Relaxed structures from a DFT study of atomic I adsorbed on Al-terminated Al3Ti(110) precovered with 5.7 Al(CH3) per nm²

They can include metastable forms and reference structures, such as a clean host or a free molecule. Learned potentials proposed many of the starting structures, and made any amorphous part.

A slab (Al74C8H24ITi18), relaxed in rev-vdW-DF2 with the first 48 atoms held:
125
Lattice="10.842 0 0 -2.7105 12.9145 0 0 0 25" pbc="T T F"
Al 1.355 2.152 6
Al 4.066 2.152 6
Al 6.776 2.152 6
Al 9.487 2.152 6
Al -1.355 6.457 6
Al 1.355 6.457 6
Al 4.066 6.457 6
Al 6.776 6.457 6
Al -1.355 10.762 6
Al 1.355 10.762 6
Al 4.066 10.762 6
Al 6.776 10.762 6
Al 0 0 7.355
Ti 2.711 0 7.355
Al 5.421 0 7.355
Ti 8.132 0 7.355
Ti 0 4.305 7.355
Al 2.71 4.305 7.355
Ti 5.421 4.305 7.355
Al 8.132 4.305 7.355
Al 0 8.61 7.355
Ti 2.711 8.61 7.355
Al 5.421 8.61 7.355
Ti 8.131 8.61 7.355
Al 1.355 2.152 8.71
Al 4.066 2.152 8.71
Al 6.776 2.152 8.71
Al 9.487 2.152 8.71
Al -1.355 6.457 8.71
Al 1.355 6.457 8.71
Al 4.066 6.457 8.71
Al 6.776 6.457 8.71
Al -1.355 10.762 8.71
Al 1.355 10.762 8.71
Al 4.066 10.762 8.71
Al 6.776 10.762 8.71
Ti 0 0 10.066
Al 2.711 0 10.066
Ti 5.421 0 10.066
Al 8.132 0 10.066
Al 0 4.305 10.066
Ti 2.71 4.305 10.066
Al 5.421 4.305 10.066
Ti 8.132 4.305 10.066
Ti 0 8.61 10.066
Al 2.711 8.61 10.066
Ti 5.421 8.61 10.066
Al 8.131 8.61 10.066
Al 1.354 2.146 11.379
Al 4.066 2.141 11.436
Al 6.777 2.144 11.438
Al 9.495 2.152 11.371
Al 1.349 6.472 11.406
Al 4.062 6.463 11.396
Al 6.758 6.465 11.388
Al 6.767 10.742 11.372
Al -1.369 10.758 11.409
Al 1.36 10.781 11.426
Al 4.063 10.772 11.441
Al 9.475 6.478 11.462
Ti 8.057 8.611 12.703
Al -0.053 8.703 12.736
Ti -0.003 12.887 12.735
Ti 5.453 12.897 12.713
Al 5.442 0.019 12.831
Al 2.754 4.277 12.829
Ti 5.417 4.314 12.783
Al 8.084 4.304 12.844
Ti 2.685 8.633 12.785
Al 5.371 8.606 12.939
Al 8.145 12.804 12.879
Ti -0.003 4.297 12.964
Al 1.363 1.942 13.981
Al 9.5 1.965 13.968
Al 1.348 6.613 14.019
Al 6.798 10.745 13.995
Al 4.058 2.156 14.143
Al 6.806 2.167 14.143
Al 3.999 6.484 14.123
Al 6.786 6.485 14.092
Al -1.295 10.763 14.115
Al -1.329 6.749 14.177
Al 1.371 10.82 14.177
Al 4.098 10.776 14.163
Al 1.521 4.276 15.275
Al 9.309 4.333 15.281
Al 7.715 0.036 15.533
Al 8.317 8.784 15.493
Al 3.159 0.032 15.573
Al 0.248 8.688 15.624
Al 5.439 1.44 16.336
Al 2.755 11.596 16.379
I 5.293 6.446 16.554
H 9.897 0.571 16.883
H -1.645 12.306 17.013
C 8.948 0.057 17.102
C 1.963 0.01 17.17
C 2.012 4.213 17.186
C 8.819 4.177 17.188
H 3.022 3.799 17.322
H 7.735 4.299 17.326
H 2.136 8.079 17.34
H 1.628 1.031 17.419
C 1.044 8.207 17.38
C 7.723 9.062 17.366
H 6.652 9.304 17.435
H 6.483 11.943 17.416
H 9.113 3.196 17.591
H 1.985 5.218 17.634
H 1.299 3.571 17.728
H 0.591 7.25 17.692
H 9.332 4.962 17.767
H 8.301 9.894 17.801
H 8.479 0.563 17.961
H 5.409 3.438 17.989
H 7.91 8.164 17.976
H -0.213 12.53 18.049
C 5.445 2.343 18.099
H 0.808 8.959 18.148
C 2.981 10.936 18.233
H 3.414 9.925 18.264
H 4.575 2.031 18.699
H 6.356 2.091 18.664
H 2.034 10.921 18.793
H 3.674 11.614 18.756

A slab (Al74C8H24ITi18), relaxed in rev-vdW-DF2 with the first 48 atoms held:
125
Lattice="10.842 0 0 -2.7105 12.9145 0 0 0 25" pbc="T T F"
Al 1.355 2.152 6
Al 4.066 2.152 6
Al 6.776 2.152 6
Al 9.487 2.152 6
Al -1.355 6.457 6
Al 1.355 6.457 6
Al 4.066 6.457 6
Al 6.776 6.457 6
Al -1.355 10.762 6
Al 1.355 10.762 6
Al 4.066 10.762 6
Al 6.776 10.762 6
Al 0 0 7.355
Ti 2.711 0 7.355
Al 5.421 0 7.355
Ti 8.132 0 7.355
Ti 0 4.305 7.355
Al 2.71 4.305 7.355
Ti 5.421 4.305 7.355
Al 8.132 4.305 7.355
Al 0 8.61 7.355
Ti 2.711 8.61 7.355
Al 5.421 8.61 7.355
Ti 8.131 8.61 7.355
Al 1.355 2.152 8.71
Al 4.066 2.152 8.71
Al 6.776 2.152 8.71
Al 9.487 2.152 8.71
Al -1.355 6.457 8.71
Al 1.355 6.457 8.71
Al 4.066 6.457 8.71
Al 6.776 6.457 8.71
Al -1.355 10.762 8.71
Al 1.355 10.762 8.71
Al 4.066 10.762 8.71
Al 6.776 10.762 8.71
Ti 0 0 10.066
Al 2.711 0 10.066
Ti 5.421 0 10.066
Al 8.132 0 10.066
Al 0 4.305 10.066
Ti 2.71 4.305 10.066
Al 5.421 4.305 10.066
Ti 8.132 4.305 10.066
Ti 0 8.61 10.066
Al 2.711 8.61 10.066
Ti 5.421 8.61 10.066
Al 8.131 8.61 10.066
Al 4.069 2.142 11.442
Al 6.772 2.134 11.425
Al 1.365 2.172 11.371
Al 9.501 2.157 11.409
Al 1.374 6.449 11.388
Al 6.784 6.442 11.406
Al 4.07 6.452 11.396
Al -1.363 10.763 11.372
Al 1.356 10.771 11.438
Al 4.067 10.773 11.436
Al 6.778 10.769 11.379
Al -1.342 6.436 11.462
Ti 2.681 0.017 12.715
Ti 8.137 0.028 12.733
Al 8.186 4.212 12.736
Ti 0.076 4.303 12.702
Ti 5.448 4.282 12.785
Al 0.05 8.61 12.842
Ti 2.718 8.6 12.783
Al 5.381 8.639 12.831
Al 2.692 12.895 12.831
Al -0.012 0.111 12.879
Al 2.762 4.308 12.939
Ti 8.138 8.617 12.964
Al 1.335 2.169 13.994
Al 6.786 6.302 14.018
Al -1.365 10.95 13.969
Al 6.771 10.972 13.981
Al 9.428 2.152 14.115
Al 1.347 6.429 14.093
Al 4.135 6.43 14.123
Al 1.329 10.746 14.144
Al 4.077 10.759 14.142
Al 4.036 2.138 14.164
Al 6.763 2.096 14.176
Al 9.463 6.164 14.178
Al -1.167 8.58 15.28
Al 6.62 8.639 15.276
Al -0.183 4.129 15.494
Al 0.423 12.876 15.535
Al 7.887 4.227 15.625
Al 4.979 12.885 15.569
Al 2.701 11.475 16.336
Al 5.382 1.319 16.378
I 2.844 6.469 16.554
H 9.872 0.466 16.933
H -1.693 12.23 16.938
C -0.797 12.847 17.113
C 8.898 0.005 17.156
C -0.674 8.736 17.186
C 6.128 8.705 17.187
H 5.994 4.839 17.335
H 0.412 8.617 17.321
H 5.121 9.124 17.322
H 1.572 0.951 17.362
H 1.489 3.603 17.429
C 0.418 3.845 17.363
C 7.087 4.713 17.377
H 6.374 11.895 17.521
H 6.15 7.701 17.636
H -0.969 9.715 17.592
H 7.537 5.672 17.687
H 6.845 9.345 17.727
H -0.159 3.01 17.795
H -1.182 7.948 17.765
H 8.437 0.571 17.982
H 0.232 4.739 17.978
H 2.742 9.478 17.991
H -0.279 12.446 17.999
H 7.323 3.965 18.149
C 2.694 10.573 18.1
C 5.158 1.982 18.231
H 4.724 2.992 18.26
H 1.777 10.817 18.659
H 3.557 10.893 18.704
H 4.467 1.303 18.757
H 6.106 1.999 18.79

A slab (Al74C8H24ITi18), relaxed in rev-vdW-DF2 with the first 48 atoms held:
125
Lattice="10.842 0 0 -2.7105 12.9145 0 0 0 25" pbc="T T F"
Al 1.355 2.152 6
Al 4.066 2.152 6
Al 6.776 2.152 6
Al 9.487 2.152 6
Al -1.355 6.457 6
Al 1.355 6.457 6
Al 4.066 6.457 6
Al 6.776 6.457 6
Al -1.355 10.762 6
Al 1.355 10.762 6
Al 4.066 10.762 6
Al 6.776 10.762 6
Al 0 0 7.355
Ti 2.711 0 7.355
Al 5.421 0 7.355
Ti 8.132 0 7.355
Ti 0 4.305 7.355
Al 2.71 4.305 7.355
Ti 5.421 4.305 7.355
Al 8.132 4.305 7.355
Al 0 8.61 7.355
Ti 2.711 8.61 7.355
Al 5.421 8.61 7.355
Ti 8.131 8.61 7.355
Al 1.355 2.152 8.71
Al 4.066 2.152 8.71
Al 6.776 2.152 8.71
Al 9.487 2.152 8.71
Al -1.355 6.457 8.71
Al 1.355 6.457 8.71
Al 4.066 6.457 8.71
Al 6.776 6.457 8.71
Al -1.355 10.762 8.71
Al 1.355 10.762 8.71
Al 4.066 10.762 8.71
Al 6.776 10.762 8.71
Ti 0 0 10.066
Al 2.711 0 10.066
Ti 5.421 0 10.066
Al 8.132 0 10.066
Al 0 4.305 10.066
Ti 2.71 4.305 10.066
Al 5.421 4.305 10.066
Ti 8.132 4.305 10.066
Ti 0 8.61 10.066
Al 2.711 8.61 10.066
Ti 5.421 8.61 10.066
Al 8.131 8.61 10.066
Al 1.357 2.156 11.373
Al 4.064 2.15 11.382
Al 6.779 2.166 11.435
Al 9.484 2.165 11.426
Al 9.468 6.426 11.448
Al 1.359 6.452 11.387
Al 4.073 6.473 11.375
Al 6.774 6.461 11.45
Al 6.768 10.75 11.387
Al -1.366 10.752 11.429
Al 1.348 10.756 11.393
Al 4.073 10.751 11.397
Ti 0.022 4.309 12.733
Ti 5.418 4.338 12.731
Al -0.013 8.522 12.683
Al 10.794 0.022 12.765
Al 2.731 4.364 12.838
Ti 2.689 8.605 12.803
Ti 8.102 8.589 12.798
Ti 5.413 12.888 12.777
Al 5.457 0.029 12.856
Al 8.14 4.298 12.869
Al 5.386 8.613 12.937
Ti 2.695 0.012 12.951
Al 1.371 2.328 13.979
Al 4.088 2.362 13.985
Al 1.397 6.363 14.024
Al 4.054 6.457 14.018
Al 1.378 10.679 13.992
Al 6.763 2.116 14.129
Al 9.511 2.113 14.119
Al -1.32 10.571 14.078
Al 4.037 10.755 14.126
Al 6.798 10.761 14.085
Al 6.759 6.404 14.221
Al -1.274 6.394 14.259
Al -1.791 12.904 15.24
Al 4.074 0.072 15.313
Al 0.439 8.521 15.321
Al 8.076 8.413 15.486
Al -0.4 4.17 15.558
Al 5.864 4.208 15.559
Al 8.14 2.778 16.325
Al 8.154 5.513 16.458
I 5.159 10.608 16.595
H 3.715 4.801 16.921
H 1.613 3.504 17.099
C 4.655 4.272 17.143
C 4.55 0.022 17.225
C 0.534 0.096 17.178
C 0.791 4.235 17.161
C 0.894 8.633 17.249
H 1.249 5.232 17.268
H 1.991 8.722 17.314
H 5.607 0.285 17.378
C 8.213 8.935 17.396
H 7.635 12.691 17.393
H 0.665 1.124 17.548
H 4.398 3.253 17.478
H 8.347 10.027 17.455
H 1.67 11.932 17.644
H 0.439 9.511 17.729
H -1.485 12.351 17.727
H 3.929 0.742 17.783
H 0.579 7.727 17.788
H 8.051 0.726 17.902
H 9.063 8.452 17.895
H 7.298 8.673 17.944
H 5.144 4.784 17.988
C 8.091 1.816 18.055
H 0.221 4.029 18.081
C 8.189 5.777 18.431
H 7.203 2.112 18.636
H 8.985 2.04 18.658
H 9.134 6.235 18.763
H 7.362 6.413 18.78
H 8.098 4.799 18.929

A slab (Al74C8H24ITi18), relaxed in rev-vdW-DF2 with the first 48 atoms held:
125
Lattice="10.842 0 0 -2.7105 12.9145 0 0 0 25" pbc="T T F"
Al 1.355 2.152 6
Al 4.066 2.152 6
Al 6.776 2.152 6
Al 9.487 2.152 6
Al -1.355 6.457 6
Al 1.355 6.457 6
Al 4.066 6.457 6
Al 6.776 6.457 6
Al -1.355 10.762 6
Al 1.355 10.762 6
Al 4.066 10.762 6
Al 6.776 10.762 6
Al 0 0 7.355
Ti 2.711 0 7.355
Al 5.421 0 7.355
Ti 8.132 0 7.355
Ti 0 4.305 7.355
Al 2.71 4.305 7.355
Ti 5.421 4.305 7.355
Al 8.132 4.305 7.355
Al 0 8.61 7.355
Ti 2.711 8.61 7.355
Al 5.421 8.61 7.355
Ti 8.131 8.61 7.355
Al 1.355 2.152 8.71
Al 4.066 2.152 8.71
Al 6.776 2.152 8.71
Al 9.487 2.152 8.71
Al -1.355 6.457 8.71
Al 1.355 6.457 8.71
Al 4.066 6.457 8.71
Al 6.776 6.457 8.71
Al -1.355 10.762 8.71
Al 1.355 10.762 8.71
Al 4.066 10.762 8.71
Al 6.776 10.762 8.71
Ti 0 0 10.066
Al 2.711 0 10.066
Ti 5.421 0 10.066
Al 8.132 0 10.066
Al 0 4.305 10.066
Ti 2.71 4.305 10.066
Al 5.421 4.305 10.066
Ti 8.132 4.305 10.066
Ti 0 8.61 10.066
Al 2.711 8.61 10.066
Ti 5.421 8.61 10.066
Al 8.131 8.61 10.066
Al 4.069 2.14 11.38
Al 1.364 2.167 11.386
Al 6.776 2.158 11.436
Al 9.483 2.173 11.425
Al 1.355 6.451 11.398
Al 4.067 6.469 11.381
Al 6.771 6.46 11.447
Al -1.36 10.753 11.419
Al 1.351 10.76 11.389
Al 4.067 10.759 11.442
Al 6.77 10.759 11.388
Al 9.469 6.428 11.451
Al -0.008 0.033 12.655
Ti 0.02 4.304 12.744
Ti 5.401 4.318 12.728
Al -0.021 8.551 12.678
Ti 2.679 8.614 12.826
Ti 8.113 8.598 12.803
Ti 5.436 12.888 12.811
Ti 2.7 0.004 12.875
Al 5.465 0.011 12.942
Al 2.72 4.326 12.873
Al 8.127 4.314 12.854
Al 5.376 8.602 12.976
Al 1.362 2.246 14.017
Al 4.093 2.295 13.985
Al 1.38 6.364 14.032
Al 4.036 6.442 14.022
Al 1.4 10.734 13.993
Al 6.808 10.772 14.019
Al 6.771 2.123 14.126
Al 9.512 2.156 14.115
Al -1.322 10.677 14.08
Al 6.73 6.37 14.199
Al -1.313 6.413 14.25
Al 4.091 10.763 14.255
Al -2.519 12.894 15.218
Al 0.43 8.581 15.279
Al 3.411 0.063 15.404
Al 7.933 8.455 15.451
Al -0.414 4.215 15.572
Al 5.839 4.199 15.56
Al 8.122 2.796 16.334
Al 8.127 5.533 16.448
H 3.621 4.612 16.871
I 4.296 10.654 16.877
C 4.625 4.25 17.138
C 0.169 0.013 17.203
H 1.51 3.446 17.168
C 0.757 4.251 17.189
C 3.811 0.171 17.325
H 1.3 5.207 17.267
C 0.549 8.61 17.256
C 7.772 9.004 17.341
H 7.779 10.103 17.397
H 4.874 0.421 17.47
H 1.619 8.705 17.501
H 7.3 12.619 17.543
H 0.375 1.024 17.582
H 4.518 3.244 17.576
H -1.798 12.232 17.621
H 0.157 7.68 17.692
H 0.014 9.467 17.689
H 3.197 0.949 17.804
H 6.818 8.654 17.761
H 0.911 12.126 17.829
H 7.803 0.771 17.91
H 5.029 4.912 17.921
H 8.591 8.613 17.958
C 7.979 1.847 18.064
H 0.159 4.131 18.107
C 8.149 5.843 18.413
H 7.126 2.25 18.634
H 8.885 1.964 18.677
H 9.052 6.385 18.734
H 7.272 6.414 18.751
H 8.14 4.871 18.931

A slab (Al74C8H24ITi18), relaxed in rev-vdW-DF2 with the first 48 atoms held:
125
Lattice="10.842 0 0 -2.7105 12.9145 0 0 0 25" pbc="T T F"
Al 1.355 2.152 6
Al 4.066 2.152 6
Al 6.776 2.152 6
Al 9.487 2.152 6
Al -1.355 6.457 6
Al 1.355 6.457 6
Al 4.066 6.457 6
Al 6.776 6.457 6
Al -1.355 10.762 6
Al 1.355 10.762 6
Al 4.066 10.762 6
Al 6.776 10.762 6
Al 0 0 7.355
Ti 2.711 0 7.355
Al 5.421 0 7.355
Ti 8.132 0 7.355
Ti 0 4.305 7.355
Al 2.71 4.305 7.355
Ti 5.421 4.305 7.355
Al 8.132 4.305 7.355
Al 0 8.61 7.355
Ti 2.711 8.61 7.355
Al 5.421 8.61 7.355
Ti 8.131 8.61 7.355
Al 1.355 2.152 8.71
Al 4.066 2.152 8.71
Al 6.776 2.152 8.71
Al 9.487 2.152 8.71
Al -1.355 6.457 8.71
Al 1.355 6.457 8.71
Al 4.066 6.457 8.71
Al 6.776 6.457 8.71
Al -1.355 10.762 8.71
Al 1.355 10.762 8.71
Al 4.066 10.762 8.71
Al 6.776 10.762 8.71
Ti 0 0 10.066
Al 2.711 0 10.066
Ti 5.421 0 10.066
Al 8.132 0 10.066
Al 0 4.305 10.066
Ti 2.71 4.305 10.066
Al 5.421 4.305 10.066
Ti 8.132 4.305 10.066
Ti 0 8.61 10.066
Al 2.711 8.61 10.066
Ti 5.421 8.61 10.066
Al 8.131 8.61 10.066
Al 4.068 2.142 11.442
Al 6.771 2.134 11.426
Al 1.365 2.172 11.371
Al 9.5 2.157 11.409
Al 1.373 6.449 11.388
Al 6.783 6.442 11.406
Al 4.069 6.452 11.396
Al -1.364 10.763 11.371
Al 1.355 10.771 11.438
Al 4.065 10.773 11.436
Al 6.777 10.769 11.379
Al -1.343 6.436 11.462
Ti 2.679 0.017 12.713
Ti 8.135 0.028 12.735
Al 8.184 4.211 12.737
Ti 0.074 4.303 12.702
Ti 5.446 4.282 12.785
Al 0.047 8.61 12.843
Ti 2.715 8.6 12.783
Al 5.378 8.638 12.83
Al 2.69 12.895 12.831
Al -0.014 0.11 12.879
Al 2.76 4.308 12.939
Ti 8.134 8.617 12.964
Al 1.333 2.169 13.994
Al 6.783 6.302 14.018
Al -1.368 10.949 13.967
Al 6.768 10.972 13.982
Al 9.426 2.151 14.115
Al 1.344 6.429 14.092
Al 4.133 6.43 14.123
Al 1.325 10.747 14.143
Al 4.074 10.759 14.143
Al 4.033 2.138 14.164
Al 6.76 2.095 14.178
Al 9.46 6.164 14.178
Al -1.176 8.581 15.279
Al 6.611 8.639 15.276
Al -0.188 4.128 15.494
Al 0.416 12.877 15.533
Al 7.882 4.228 15.627
Al 4.972 12.883 15.573
Al 2.693 11.474 16.336
Al 5.375 1.318 16.38
I 2.837 6.474 16.552
H -1.743 12.294 16.898
H 9.807 0.554 16.989
C -0.815 12.85 17.102
C -0.685 8.738 17.186
C 6.12 8.701 17.187
C 6.17 12.903 17.168
H 5.988 4.839 17.335
H 0.401 8.627 17.323
H 5.119 9.134 17.324
H 1.61 0.961 17.39
H 1.488 3.608 17.427
C 0.416 3.848 17.363
C 7.08 4.713 17.378
H 6.452 11.876 17.453
H 6.128 7.694 17.63
H -0.988 9.716 17.592
H 7.529 5.672 17.689
H 6.845 9.328 17.731
H -0.158 3.015 17.799
H -1.188 7.947 17.765
H 8.368 0.442 18.032
H 0.231 4.744 17.976
H 2.732 9.478 17.992
H -0.327 12.386 17.974
H 7.315 3.964 18.15
C 2.687 10.573 18.101
C 5.149 1.98 18.233
H 4.716 2.991 18.262
H 1.772 10.82 18.662
H 3.553 10.891 18.703
H 4.456 1.302 18.757
H 6.095 1.996 18.793

A slab (Al74C8H24Ti18), relaxed in rev-vdW-DF2 with the first 48 atoms held:
124
Lattice="10.842 0 0 -2.7105 12.9145 0 0 0 25" pbc="T T F"
Al 1.355 2.152 6
Al 4.066 2.152 6
Al 6.776 2.152 6
Al 9.487 2.152 6
Al -1.355 6.457 6
Al 1.355 6.457 6
Al 4.066 6.457 6
Al 6.776 6.457 6
Al -1.355 10.762 6
Al 1.355 10.762 6
Al 4.066 10.762 6
Al 6.776 10.762 6
Al 0 0 7.355
Ti 2.711 0 7.355
Al 5.421 0 7.355
Ti 8.132 0 7.355
Ti 0 4.305 7.355
Al 2.71 4.305 7.355
Ti 5.421 4.305 7.355
Al 8.132 4.305 7.355
Al 0 8.61 7.355
Ti 2.711 8.61 7.355
Al 5.421 8.61 7.355
Ti 8.131 8.61 7.355
Al 1.355 2.152 8.71
Al 4.066 2.152 8.71
Al 6.776 2.152 8.71
Al 9.487 2.152 8.71
Al -1.355 6.457 8.71
Al 1.355 6.457 8.71
Al 4.066 6.457 8.71
Al 6.776 6.457 8.71
Al -1.355 10.762 8.71
Al 1.355 10.762 8.71
Al 4.066 10.762 8.71
Al 6.776 10.762 8.71
Ti 0 0 10.066
Al 2.711 0 10.066
Ti 5.421 0 10.066
Al 8.132 0 10.066
Al 0 4.305 10.066
Ti 2.71 4.305 10.066
Al 5.421 4.305 10.066
Ti 8.132 4.305 10.066
Ti 0 8.61 10.066
Al 2.711 8.61 10.066
Ti 5.421 8.61 10.066
Al 8.131 8.61 10.066
Al 4.072 2.141 11.443
Al 6.774 2.135 11.438
Al 1.367 2.168 11.372
Al 9.502 2.159 11.416
Al -1.35 6.447 11.444
Al 6.781 6.442 11.409
Al 1.365 6.463 11.405
Al 4.067 6.454 11.417
Al -1.364 10.757 11.371
Al 1.351 10.765 11.44
Al 4.061 10.775 11.442
Al 6.772 10.768 11.38
Ti 2.683 0.008 12.709
Ti 8.138 0.031 12.74
Ti 0.076 4.316 12.673
Al 8.186 4.22 12.754
Ti 5.435 4.284 12.791
Ti 2.701 8.594 12.809
Al 5.366 8.617 12.766
Al 2.694 12.896 12.834
Al -0.01 0.12 12.892
Al 0.024 8.595 12.871
Al 2.754 4.275 12.957
Ti 8.108 8.616 12.973
Al 1.348 2.165 13.996
Al 6.769 6.306 14.039
Al 1.391 6.431 14.048
Al -1.367 10.945 13.966
Al 6.775 10.971 13.981
Al 9.467 2.201 14.144
Al 9.478 6.196 14.15
Al 4.084 6.436 14.094
Al 1.325 10.748 14.137
Al 4.088 10.753 14.147
Al 4.043 2.133 14.165
Al 6.788 2.103 14.194
Al 6.373 8.647 15.238
Al -1.366 8.593 15.317
Al -0.082 4.219 15.47
Al 0.418 12.88 15.528
Al 4.97 12.875 15.579
Al 8.008 4.245 15.656
Al 2.689 11.466 16.33
Al 5.384 1.311 16.383
H -1.845 12.587 16.815
H 1.998 4.18 17.021
C -0.825 12.901 17.087
H 9.577 0.811 17.163
C 0.91 4.23 17.189
C 5.875 8.634 17.152
C -0.842 8.711 17.217
C 6.159 12.881 17.183
H 6.016 4.802 17.276
H 4.802 8.43 17.276
H 0.25 8.643 17.33
H 6.752 11.954 17.25
C 7.108 4.703 17.367
H 1.82 1.005 17.506
H 6.097 9.604 17.622
H 7.517 5.67 17.705
H 6.437 7.85 17.683
H -1.175 9.664 17.657
H 0.619 3.369 17.812
H 0.692 5.147 17.76
H -1.3 7.886 17.785
H 2.596 9.424 17.924
H -0.464 12.237 17.888
H 8.274 0.047 18.106
H 7.327 3.955 18.143
C 2.647 10.514 18.068
C 5.162 1.968 18.239
H 4.724 2.975 18.279
H 3.549 10.733 18.661
H 1.768 10.816 18.659
H 4.479 1.283 18.767
H 6.114 1.987 18.791
